Calculated properties

| Formula | Space group | Case | Functional | Remark | Result |
|---|---|---|---|---|---|
| PdAu12In6 | R-3, No. 148 | (0001) slab, 8.0 Å thick layer | HSE06 | doubtful | density of electronic states g(E) within roughly 0.2 eV on either side of the Fermi level 0.235 states/eV per atom |
| molybdenum hemicarbide | R-3m, No. 166 | - | HSE06 | - | density of electronic states g(E) within roughly 0.2 eV on either side of the Fermi level 0.407 states/eV per atom; mean carrier speed at the Fermi energy 6.705 10⁵ m/s |
| Sc2Co3Si | P63/mmc, No. 194 | (10-10) slab, 4.3 Å thick layer | PBEsol | - | density of electronic states g(E) within roughly 0.2 eV on either side of the Fermi level 1.064 states/eV per atom; largest local spin magnetic moment μ_spin 1.018 Bohr magnetons |
| SrAu2Cu | R-3m | - | PBEsol | - | density of electronic states g(E) within roughly 0.2 eV on either side of the Fermi level 0.284 states/eV per atom; mean carrier speed at the Fermi energy 7.796 10⁵ m/s |
| HfTiMnRh | P4mm | (110) surface, 4.4 Å film | r2SCAN | doubtful | density of electronic states g(E) within roughly 0.2 eV on either side of the Fermi level 0.968 states/eV per atom; spin polarization near the Fermi level -41.37 %; largest local spin magnetic moment μ_spin 3.250 Bohr magnetons |
| Mn6FeCo5 | Immm | (001) surface, 17.8 Å film | r2SCAN | - | density of electronic states g(E) within roughly 0.2 eV on either side of the Fermi level 0.774 states/eV per atom; spin polarization near the Fermi level 28.74 %; largest local spin magnetic moment μ_spin 3.736 Bohr magnetons |
| RhPt3 | I4/mmm, No. 139 | (100) slab, 9.7 Å thick layer | HSE12s | - | density of electronic states g(E) within roughly 0.2 eV on either side of the Fermi level 1.172 states/eV per atom |
| PtPd2Ag6 | C2/m, No. 12 | (100) slab, 4.2 Å thick layer | r2SCAN | doubtful | density of electronic states g(E) within roughly 0.2 eV on either side of the Fermi level 0.412 states/eV per atom |
| ScHfRuCo | P4mm, No. 99 | (110) slab, 4.5 Å thick layer | r2SCAN | - | density of electronic states g(E) within roughly 0.2 eV on either side of the Fermi level 0.831 states/eV per atom; spin polarization near the Fermi level -25.32 %; largest local spin magnetic moment μ_spin 1.501 Bohr magnetons |
| AuCu2 | I41/amd, No. 141 | (001) slab, 5.7 Å thick layer | optB86b-vdW | - | density of electronic states g(E) within roughly 0.2 eV on either side of the Fermi level 0.329 states/eV per atom |
| Nb3W | R-3m, No. 166 | (0001) slab, 4.6 Å thick layer | PBEsol | - | density of electronic states g(E) within roughly 0.2 eV on either side of the Fermi level 1.069 states/eV per atom |
| La3Pt2Cu4 | - | (001) film, about 8 Å thick ({10-11} on the underlying hexagonal axes), with Au for the outermost Cu | HSE06 | - | density of electronic states g(E) within roughly 0.2 eV on either side of the Fermi level 0.374 states/eV per atom |